First-principles data

r2SCAN+rVV10 gives K<sub>3</sub>PrY<sub>2</sub>Te<sub>6</sub> [C2/m] an effective mass of electrons of 0.50 m₀.
r2SCAN meta-GGA predicts that BaSi2P2 [P42mc] has an effective mass of electrons of 0.57 m₀.